{"compound": "the reaction Nb(CH3)3Cl2* → Nb(CH2)(CH3)2Cl2* + H* on Si-terminated NbSi2(10-12) precovered with 7.8 Cl per nm²", "system": "1.53 nm² cell", "method": "harmonic transition-state theory on rev-vdW-DF2", "remark": "this method missed its lab check on clean surfaces' barriers; the layer has a lower arrangement that the search missed; the surface itself rearranges; the layer rearranges into a higher form than its reference, and a lower one may exist; may be too fast, as any rise to the separated fragments isn't counted", "base-10 logarithm of the reaction probability per incident gas molecule at 300 °C, if not blocked by the layer": -19.7}
{"compound": "SiH₂Cl₂* → SiHCl₂* + H* on the Si-terminated NiSi₂(111) surface with 5.2 CH₂CHCH₂/nm² preadsorbed", "system": "1.15 nm² of surface per periodic cell", "method": "harmonic transition-state theory on r2SCAN+rVV10//rev-vdW-DF2", "remark": "the same calculation in rev-vdW-DF2 missed its lab check on clean surfaces' barriers; the surface itself rearranges; the layer has a lower arrangement that the search missed; the barrier may be too high, as the path starts above the reactants' lowest state; the layer rearranges into a higher form than its reference, and a lower one may exist; the search may have missed a lower arrangement of the layer", "log10 k_f(200 °C) in s⁻¹": -6.1, "log10 k_f(300 °C) in s⁻¹": -3.0, "log10 k_f(400 °C) in s⁻¹": -0.9, "300 °C reverse rate constant per site at unit coverages, log10(k/s⁻¹)": -4.4}
{"compound": "polar Pca2₁ HfO₂ containing La on 6.25% of cation sites together with compensating O-site vacancies on 1.56% of O sites", "system": "biaxially strained (+2%) (001) film, single Hf₃₀La₂O₆₃ SQS, coherent polarization reversal, O-crossing path through Pbcm (cation planes traversed)", "method": "HSE06 on r2SCAN+rVV10 geometries", "calculated band gap E_g (at the transition state) [eV]": 4.80}
{"compound": "4H-SiC", "space_group": "P6₃mc", "system": "Ga incorporated on the Si sublattice adjacent to F at an interstitial site (Ga_Si–Fᵢ), 4H polytype, charge -1, spin 1/2, on the hexagonal site of Si, about C1 symmetry, nucleus: C with 3 Si at 1.85 to 1.87 Å and 1 Ga at 1.93 Å, 3.45 Å from the atom with the most spin", "method": "DD-PBE0 on HSE06 geometries", "remark": "this charge is never the stable one", "carbon-13 contact hyperfine coupling [MHz]": 9.53, "anisotropic ¹³C HFC A_aniso (A∥ = A_iso + 2A_aniso) [MHz]": 5.20, "site spin magnetisation (Voronoi-cell integration) [electrons]": 0.047}
{"compound": "Al(iPr-amd)(CH3)2 adsorbed on Al/Cu-terminated θ-CuAl2(101)", "system": "iPr-amd: N,N'-diisopropylacetamidinate", "method": "detailed balance with unit sticking on r2SCAN+rVV10//rev-vdW-DF2", "remark": "the same calculation in rev-vdW-DF2 missed its lab check on binding energies", "log10 of the rate constant for desorption in s⁻¹ at 200 °C": 8.7, "log10 of the rate constant for desorption in s⁻¹ at 300 °C": 10.6, "log10 of the rate constant for desorption in s⁻¹ at 400 °C": 12.0}
{"compound": "alpha-Al₂O₃", "space_group": "R3̄c", "system": "Cl incorporated on the O sublattice adjacent to Hf incorporated on the Al sublattice (ClO–HfAl), charge +1, spin 1/2, about C1 symmetry, nucleus: Hf with 5 O at 2.00 to 2.22 Å and 1 Cl at 2.37 Å, part of the defect and with the most spin", "method": "r2SCAN on HSE06 geometries", "remark": "hardly checked against measurements for such a metal; the orbital term is left out, and may be large; the isotropic part lacks core polarization", "isotropic hyperfine coupling constant of ¹⁷⁷Hf [MHz]": -46.8, "¹⁷⁷Hf anisotropic hyperfine parameter b (A∥ = a + 2b) [MHz]": -15.1}
{"compound": "cubic diamond (C)", "system": "substitutional S dopant (SC), total magnetic moment 0 μB for q = +2 and 1 μB for q = +1", "method": "r²SCAN", "remark": "such values missed their lab check", "PL band width W(0 K) for electron capture by the +2 state [eV]": 0.33, "emission bandwidth at 0 K for hole capture by a center of charge +1 [eV]": 0.45}
{"compound": "dissociation of [Sc(C₃H₃O₄)(H₂O)₅]²⁺ into [Sc(C₃H₂O₄)(H₂O)₄]⁺, H₂O and H⁺ in water", "system": "ligand, in any protonation state: malonate", "method": "PBE0-D3(BJ)/SMD//B3LYP-D4 with 12 explicit outer waters", "remark": "the same calculation in ωB97M-V/SMD missed its lab check; the method's mean absolute error on like measurements is 2.2 log units", "pK_a at 25 °C": -6.7}
{"compound": "monoclinic HfO2", "space_group": "P21/c", "system": "La on Hf's site next to interstitial Cu, net spin 0 μB at charge 0 and 1 μB at charge -1, in a metastable form at charge 0", "method": "HSE", "remark": "one charge is never the lowest (negative U)", "ΔQ (0/-1) [amu^½ Å]": 2.87, "largest single-atom relaxation between charge states 0 and -1 [Å]": 0.21}
{"compound": "the third transition state in the aqueous cleavage of the Si-O bond of Si(OSiH3)(OH)2-OSiH3 (a cluster model of SiO2) by water", "system": "4 further explicit waters, in pure water, associative path; at this point: H transfer", "method": "B3LYP-D4/C-PCM", "interatomic distance r(Si-O) for the bond to the departing group [Å]": 1.892, "magnitude of the imaginary frequency ν‡ [1/cm]": 567}
{"compound": "near-interfacial V_O defect with one H atom added, a-Al₂O₃ on a-InGaZnO₄", "system": "2.0 Å into the a-Al₂O₃ from interface 1", "method": "HSE", "remark": "one site in one model; the defect moves or rebonds away from this site; a lower structure may be missing; the passivant doesn't stay bonded at the defect; binding against interstitial H probably comes from the glass's unlike sites, not an attraction; includes a wider rearrangement of the stack; its depth differs with its charge; not checked against measurements", "E_B, positive when bound, relative to interstitial H 5.2 Å deep in amorphous Al₂O₃, E_F at the centre of the amorphous InGaZnO₄ gap [eV]": 0.39}
{"compound": "interstitially incorporated Ta in amorphous Ni₅₅W₄₅", "system": "inserted into the largest voids, then relaxed, average over sites", "method": "PBEsol on r2SCAN geometries", "remark": "the same calculation in r2SCAN missed its lab check; a learned potential made the glass; single hops understate the barrier to diffusion", "activation energy of the lowest-barrier elementary jump [eV]": 2.54}
{"compound": "gaseous InMe2(acac)", "system": "name: (acetylacetonato)dimethylindium", "method": "binary-encounter-Bethe (BEB) theory on G0W0 levels//ωB97X-D3(BJ)", "remark": "not checked against measurements", "Maxwellian electron-impact ionization rate coefficient at T_e = 2 eV [m³/s]": 7.1e-16, "Maxwellian electron-impact ionization rate coefficient at T_e = 3 eV [m³/s]": 5.4e-15, "Maxwellian electron-impact ionization rate coefficient at T_e = 5 eV [m³/s]": 3.4e-14, "Maxwellian electron-impact ionization rate coefficient at T_e = 10 eV [m³/s]": 1.8e-13}
{"compound": "the reaction HCOOH* → COOH* + H* on Rh(211) precovered with 5.6 Cl per nm²", "system": "1.07 nm² cell", "method": "RPBE//rev-vdW-DF2", "remark": "the barrier may be too high, as the path starts above the reactants' lowest state; any barrier to entering the layer is left out", "E_a,app (from the gas-phase reactant) [eV]": 0.98}
{"compound": "orthorhombic Hf0.5Zr0.5O2 between TiN(111) electrodes with 5.6 more O per nm²", "system": "added O atom (bonded to 6 Ti at 2.22 to 2.25 Å; 3.5 Å into the electrode from the electrode's outer plane that the polarization points towards) at O on N's site (3.5 Å into the electrode from the electrode's outer plane that the polarization points towards) in a stack", "method": "PBEsol ΔSCF on r2SCAN geometries", "remark": "atoms' shifts narrowly missed their lab check; one small model of the interface; the oxide has a head-to-head domain wall; the shift's zero is unsure by a few tenths of an eV; includes this model's interface dipole", "O 1s core-level shift from the average 3–5.5 Å-from-metal line of undefected orthorhombic Hf₀.₅Zr₀.₅O₂ [eV]": -0.44, "initial-state part of the O 1s shift (relative to the mean line 3 to 5.5 Å from the metal in the orthorhombic Hf0.5Zr0.5O2 without the defect) [eV]": 0.24, "final-state (screening) part of the O 1s shift (relative to the mean line 3 to 5.5 Å from the metal in the orthorhombic Hf0.5Zr0.5O2 without the defect) [eV]": -0.68}
{"compound": "β-Si3N4(0001) with 6.0 Cl and 6.0 NH per nm²", "system": "band of the antisymmetric Si-N stretch of NH bonded to two Si (mixed with the bend of NH bonded to two Si; 9 modes per cell), cell covering 1.5 square nanometres", "method": "GGA-PBEsol", "remark": "not checked against measurements; rough, from few k-points", "IR intensity per cell summed over both in-plane directions [km/mol]": 2900}
{"compound": "single tantalum adatom on iridium (111) subjected to 1.5% in-plane biaxial compression", "method": "r2SCAN+rVV10", "remark": "not checked against measurements", "lowest hopping diffusion barrier [eV]": 0.546}
{"compound": "SnO₂ with an amorphous structure", "system": "one He atom, most stable site in a single supercell, center 2.34 Å from the nearest unperturbed host atom, shortest guest–host distance d(He–O) = 2.39 Å", "method": "r2SCAN on r2SCAN+rVV10 geometries", "remark": "not checked against measurements; a learned potential made the glass", "binding energy of the dissolved species in the host (free gas as zero, negative if bound) [eV]": 0.34}
{"compound": "H-covered Ge(001)-2×1", "system": "reaction SiH3CH3(g) + H* → SiH2CH3* + H2(g) (exchange with a surface group; the two bonds swap partners) at a surface Sn atom next to Ge, 2.56 nm² cell", "method": "rev-vdW-DF2//r2SCAN+rVV10", "remark": "not checked against measurements; a lower path may exist", "activation energy from the adsorbed state [eV]": 1.94, "apparent barrier referenced to separated reactants [eV]": 1.70, "E_a,rev (from adsorbed products) [eV]": 2.17, "ΔE‡_overall, largest rise from any state to a subsequent one, desorption step included [eV]": 1.94}
{"compound": "interstitial H near the interface of SiO2 on relaxed Si0.25Ge0.75(001)", "system": "2.8 Å into the amorphous SiO2 from interface 2, bonded to 1 Ge at charge +1, bonded to 1 H at charge -1, Fermi level at the VBM of Si0.25Ge0.75, against H2 molecules", "method": "r²SCAN", "remark": "one site in one model; the defect moves or rebonds away from this site; not checked against measurements", "defect formation energy in charge state 0 [eV]": 0.84, "defect formation energy in charge state -1 [eV]": 0.91}
{"compound": "T-phase (P42/nmc) ZrO₂ (001) film with 4 layers of metal ions and vacuum on both sides", "system": "hkl in the 3.6 × 3.6 × 5.2 Å cell setting, 2 H₂O/26 Å² adsorbed on each face", "method": "r2SCAN+rVV10", "remark": "not checked against measurements; it may have no barrier to the lower form; only metastable", "average metal–H₂O bond length of surface μ_2-H₂O [Å]": 2.50, "average Bader charge per surface H₂O group with 2 cation neighbors [e]": -0.01}
{"compound": "a-SiO₂ with 4.1 F atoms/nm²", "system": "etch step (*O)3SiF + HF(g) + HF(g) → (*O)2SiF2 + *OH + HF(g) (HF breaking the Si-O back bond, with a second HF as the proton's relay), Si center, neighbors before reaction F (1.56 Å), O (1.61 Å), O (1.62 Å) and O (1.64 Å), scission of the 1.64 Å bond, 1.45 nm² cell", "method": "r2SCAN+rVV10", "remark": "one edge is a state of the slab's back; one patch of a glass that a learned potential made; one site of one small amorphous model; the surface is metastable, as it has a lower form", "E_HOMO − E_vac of the slab before reaction [eV]": -8.85, "LUMO level of the slab before the etch step (E_vac = 0) [eV]": -2.36, "slab HOMO energy vs. vacuum after reaction, with any gas-phase product removed [eV]": -8.92}
{"compound": "first transition state in the aqueous oxidation of the Si-Ge bond of SiH(GeH3)2-GeH3 (a cluster model of SiGe) by H2O2 with F⁻", "system": "3 further explicit waters, etchant at 1 mol/L, its parts already together, multistep oxidation; at this point: Si-O forms and 2 H transfers", "method": "B3LYP-D4/C-PCM", "interatomic distance r(Si-Ge) for the bond to the departing group [Å]": 2.391, "magnitude of the imaginary frequency ν‡ [1/cm]": 208, "d(Si–O) of the forming bond [Å]": 2.291, "angle between the forming bond and the leaving-group bond [°]": 81}
{"compound": "ordered Hf₀.₅Zr₀.₅O₂", "space_group": "Pc", "system": "Al incorporated on the Hf sublattice adjacent to La incorporated on the Zr sublattice (AlHf–LaZr), polar orthorhombic phase, alternating Hf/Zr (001) layers, charge state -2", "method": "r²SCAN", "Bader partial charge q on one oxygen atom lying 1.1 Å from the defect center [e]": -1.44, "Bader partial charge q on one oxygen atom lying 1.7 Å from the defect center [e]": -1.44, "Bader partial charge q on one oxygen atom lying 2.6 Å from the defect center [e]": -1.30, "Bader partial charge q on one oxygen atom lying 2.8 Å from the defect center [e]": -1.33, "Bader partial charge q on one oxygen atom lying 3.0 Å from the defect center [e]": -1.30, "O QTAIM charge (single atom, 3.1 Å from the defect centre, lower-valued of 2 site types there) [e]": -1.43}